Computed values

r²SCAN+U+rVV10 gives InV2Cl6 (P-31m) an average Bader volume of In of 21.4 Å³, an average Bader volume of V of 10.9 Å³ and an average Bader volume of Cl of 27.9 Å³. r²SCAN predicts that ordered AgIn0.5Ga1.5 (R-3m) has an average Bader volume of Ag of 19.4 Å³, an average Bader volume of In of 20.8 Å³ and an average Bader volume of Ga of 18.1 Å³. r²SCAN+rVV10 gives Sr2Ag2USe5 (C2/m) an average Bader volume of Ag of 21.4 Å³, an average Bader volume of Sr of 19.6 Å³, an average Bader volume of U of 20.7 Å³ and an average Bader volume of Se of 31.9 Å³. r²SCAN+U gives LaCeBr6 (P-6) an average Bader volume of La of 20.9 Å³, an average Bader volume of Ce of 20.3 Å³ and an average Bader volume of Br of 33.5 Å³. r²SCAN+U+rVV10 gives Cs3Cu2HgCl9 (P-3m1) an average Bader volume of Cs of 33.2 Å³, an average Bader volume of Cu of 10.9 Å³, an average Bader volume of Hg of 18.7 Å³ and an average Bader volume of Cl of 26.5 Å³. r²SCAN predicts that BaUTiO6 (P21/c) has an average Bader volume of Ba of 25.3 Å³, an average Bader volume of U of 14.0 Å³, an average Bader volume of Ti of 7.7 Å³ and an average Bader volume of O of 15.4 Å³. r²SCAN+rVV10 gives Y2AgAuS4 (P-6m2) an average Bader volume of Ag of 30.6 Å³, an average Bader volume of Y of 14.4 Å³, an average Bader volume of Au of 32.7 Å³ and an average Bader volume of S of 29.7 Å³. r²SCAN predicts that Cu2FeGeS4 (I-42m) has an average Bader volume of Cu of 13.5 Å³, an average Bader volume of Fe of 13.1 Å³, an average Bader volume of Ge of 13.5 Å³ and an average Bader volume of S of 23.4 Å³.